Computed values

| crystal | space group | system | functional | remark | highest zone-center phonon frequency [cm⁻¹] |
|---|---|---|---|---|---|
| Ti2Li | I4/mmm | on the lattice of Ti2Ag | r²SCAN | without LO-TO splitting | 404 |
| NaLiBe2Sb2 | P-3m1 | +3.6% uniaxial strain along [11-20] | PBEsol | without LO-TO splitting | 465 |
| stannite Cu2HgSiTe4 | I-42m | - | PBEsol | without LO-TO splitting | 348 |
| CsHS | P21/m | - | r²SCAN | without LO-TO splitting | 2662 |